Simulation summary

formula & space group & theory & result \\
\hline
La2PI & R-3m, no. 166 & anisotropic Eliashberg theory in PBEsol & critical temperature within the anisotropic Migdal–Eliashberg formalism 0.0 K \\
GaScAg2F12 & P-1, no. 2 & the Bethe-Salpeter equation (on r²SCAN's bands) & lowest singlet exciton binding energy from the Bethe–Salpeter equation 1.473 eV; E(first bright exciton) − E(S1) 516 meV; total oscillator strength of the lowest bright exciton 0.84 per nm³; oscillator strength of the first bright exciton along its strongest polarization direction 2.5 per nm³; exciton singlet–triplet splitting 526.9 meV \\